Simulation summary

Q: What does r²SCAN with HSE06 band edges give for interstitial Nb in foordite (SnNb2O6) (remark: further charges may be stable)?
A: The unpaired electron number in the q = +5 state is 0.00, the unpaired electron number in the q = +3 state is 0.00, the unpaired electron number in the q = +2 state is 1, the unpaired electron number in the q = +1 state is 0.00 and the unpaired electron number in the q = 0 state is 1.

Q: What does r²SCAN with HSE06 band edges give for Ge-site Al in CaGe4O9 (C2) (site 4c at 0.22 0.29 0.32) (remark: further charges may be stable)?
A: The unpaired electron number in the q = 0 state is 1 and the unpaired electron number in the q = -1 state is 0.00.

Q: What does r²SCAN with HSE06 band edges give for Ca-site La in wollastonite-type CaGeO3 (site 2i at 0.26 0.43 0.71)?
A: The unpaired electron number in the q = +1 state is 0.00, the unpaired electron number in the q = 0 state is 1 and the unpaired electron number in the q = -1 state is 0.00.

Q: What does r²SCAN with HSE06 band edges give for interstitial B in zinc-blende GeSi (F-43m) (remark: further charges may be stable)?
A: The unpaired electron number in the q = +1 state is 0.00 and the unpaired electron number in the q = 0 state is 1.

Task: estimate the r²SCAN with HSE06 band edges result for O-site S in Ag2W2O7 (P-1) (site 2i at 0.17 0.51 0.7).
Answer: unpaired electron number in the q = +2 state 0.00, unpaired electron number in the q = +1 state 1 and unpaired electron number in the q = 0 state 0.00

Task: estimate the r²SCAN with HSE06 band edges result for interstitial Si in chalcopyrite CdSiP2 (remark: further charges may be stable).
Answer: unpaired electron number in the q = +4 state 0.00, unpaired electron number in the q = +3 state 1, unpaired electron number in the q = +2 state 0.00 and unpaired electron number in the q = 0 state 0.00

Task: estimate the r²SCAN+rVV10 with HSE06 band edges result for S-site N in BaPdS2 (Cmcm) (remark: further charges may be stable).
Answer: unpaired electron number in the q = +1 state 0.00 and unpaired electron number in the q = 0 state 1

Q: What does r²SCAN with HSE06 band edges give for a Sr vacancy defect in SrCa3Hf4O12 (Pm) (remark: further charges may be stable)?
A: The unpaired electron number in the q = +3 state is 1, the unpaired electron number in the q = +2 state is 0.00, the unpaired electron number in the q = -1 state is 1 and the unpaired electron number in the q = -2 state is 0.00.

Task: estimate the r²SCAN with HSE06 band edges result for O vacancy in TiSnO4 (Cm) (site 2a at 0.12 0 0.78) (remark: further charges may be stable).
Answer: unpaired electron number in the q = +2 state 0.00 and unpaired electron number in the q = +1 state 1

Q: What does r²SCAN with HSE06 band edges give for a Ba vacancy defect in Ba2ZrTiO6 (Fm-3m)?
A: The unpaired electron number in the q = +2 state is 0.00, the unpaired electron number in the q = +1 state is 1, the unpaired electron number in the q = 0 state is 0.00 and the unpaired electron number in the q = -2 state is 0.00.

Task: estimate the r²SCAN with HSE06 band edges result for interstitial F in Ba(BF4)2 (C2/m).
Answer: unpaired electron number in the q = +1 state 0.00, unpaired electron number in the q = 0 state 1 and unpaired electron number in the q = -1 state 0.00

Task: estimate the r²SCAN+rVV10 with HSE06 band edges result for Cd-site In in MgCd2Te3 (Cc) (site 4a at 0.0 0.25 0.5).
Answer: unpaired electron number in the q = +1 state 0.00, unpaired electron number in the q = 0 state 1 and unpaired electron number in the q = -1 state 0.00

Q: What does r²SCAN with HSE06 band edges give for a S vacancy defect in K3VO3S (P21/m) (remark: further charges may be stable)?
A: The unpaired electron number in the q = +1 state is 1 and the unpaired electron number in the q = 0 state is 0.00.

Q: What does r²SCAN with HSE06 band edges give for an As antisite on the Si site in chalcopyrite ZnSiAs2?
A: The unpaired electron number in the q = +1 state is 0.00, the unpaired electron number in the q = 0 state is 1 and the unpaired electron number in the q = -1 state is 0.00.

Task: estimate the r²SCAN with HSE06 band edges result for a Co vacancy defect in skutterudite CoAs3 (remark: further charges may be stable).
Answer: unpaired electron number in the q = -2 state 1

Q: What does r²SCAN+rVV10 with HSE06 band edges give for an I vacancy defect in K2TeI6 (P21/c) (site 4e at 0.16 0.0 0.25)?
A: The unpaired electron number in the q = +1 state is 0.00, the unpaired electron number in the q = 0 state is 1 and the unpaired electron number in the q = -1 state is 0.00.

Task: estimate the r²SCAN with HSE06 band edges result for Li on Be's site in K2Na4Be2O5 (P42/mnm) (remark: further charges may be stable).
Answer: unpaired electron number in the q = 0 state 1 and unpaired electron number in the q = -1 state 0.00

Task: estimate the r²SCAN with HSE06 band edges result for a Mg vacancy defect in Li2MgBr4 (Cmmm).
Answer: unpaired electron number in the q = +2 state 0.00, unpaired electron number in the q = +1 state 1, unpaired electron number in the q = 0 state 0.00, unpaired electron number in the q = -1 state 1 and unpaired electron number in the q = -2 state 0.00

Task: estimate the r²SCAN+rVV10 with HSE06 band edges result for a Te antisite on the Hg site in Hg2ZnTe3 (Cc) (site 4a at 0 0.08 0).
Answer: unpaired electron number in the q = +2 state 0.00, unpaired electron number in the q = +1 state 1 and unpaired electron number in the q = 0 state 0.00

Task: estimate the r²SCAN with HSE06 band edges result for Se on In's site in Cu2InBSe4 (I-4).
Answer: unpaired electron number in the q = +1 state 0.00, unpaired electron number in the q = 0 state 1, unpaired electron number in the q = -1 state 0.00 and unpaired electron number in the q = -2 state 1

Task: estimate the r²SCAN with HSE06 band edges result for Ga-site Ni in Bi25GaO39 (P1).
Answer: unpaired electron number in the q = +3 state 0.00, unpaired electron number in the q = +2 state 5, unpaired electron number in the q = 0 state 3, unpaired electron number in the q = -1 state 2 and unpaired electron number in the q = -3 state 0.00

Q: What does r²SCAN with HSE06 band edges give for interstitial S in CdBeS2 (I-42d)?
A: The unpaired electron number in the q = +2 state is 0.00, the unpaired electron number in the q = +1 state is 1, the unpaired electron number in the q = 0 state is 0.00 and the unpaired electron number in the q = -2 state is 0.00.

Q: What does r²SCAN with HSE06 band edges give for Zn vacancy in 8H-ZnS (P63mc) (site 2b at 1/3 2/3 0.12) (remark: further charges may be stable)?
A: The unpaired electron number in the q = +2 state is 0.00, the unpaired electron number in the q = -1 state is 1 and the unpaired electron number in the q = -2 state is 0.00.

Q: What does r²SCAN+rVV10 with HSE06 band edges give for a Se antisite on the Hg site in Mg3HgSe4 (P-43m) (remark: further charges may be stable)?
A: The unpaired electron number in the q = +2 state is 0.00, the unpaired electron number in the q = +1 state is 1, the unpaired electron number in the q = 0 state is 0.00 and the unpaired electron number in the q = -2 state is 0.00.

Q: What does r²SCAN with HSE06 band edges give for Ti vacancy in half-Heusler TiPtGe (F-43m)?
A: The unpaired electron number in the q = -4 state is 0.00.

Q: What does r²SCAN+rVV10 with HSE06 band edges give for a Sn vacancy defect in SnSiSe3 (P21/c) (remark: further charges may be stable)?
A: The unpaired electron number in the q = 0 state is 0.00, the unpaired electron number in the q = -1 state is 1 and the unpaired electron number in the q = -2 state is 0.00.

Task: estimate the r²SCAN with HSE06 band edges result for interstitial O in BiTaO4 (Pnna).
Answer: unpaired electron number in the q = +2 state 0.00, unpaired electron number in the q = +1 state 1, unpaired electron number in the q = 0 state 0.00 and unpaired electron number in the q = -2 state 0.00

Task: estimate the r²SCAN with HSE06 band edges result for Zr on Y's site in YScO3 (P63cm) (site 2a at 0 0 0) (remark: further charges may be stable).
Answer: unpaired electron number in the q = +1 state 0.00 and unpaired electron number in the q = 0 state 1

Task: estimate the r²SCAN with HSE06 band edges result for a Zn vacancy defect in stannite-type CuZn2GaSe4 (remark: further charges may be stable).
Answer: unpaired electron number in the q = -1 state 1 and unpaired electron number in the q = -2 state 0.00

Task: estimate the r²SCAN with HSE06 band edges result for La on Ba's site in BaZrF6 (Cmme) (remark: further charges may be stable).
Answer: unpaired electron number in the q = +1 state 0.00 and unpaired electron number in the q = 0 state 1

Task: estimate the r²SCAN+rVV10 with HSE06 band edges result for Nb-site Ti in K3NbSe4 (Pnma) (remark: further charges may be stable).
Answer: unpaired electron number in the q = 0 state 1 and unpaired electron number in the q = -1 state 0.00

Task: estimate the r²SCAN with HSE06 band edges result for Sr-site Y in α-SrCN2 (remark: further charges may be stable).
Answer: unpaired electron number in the q = +1 state 0.00 and unpaired electron number in the q = 0 state 1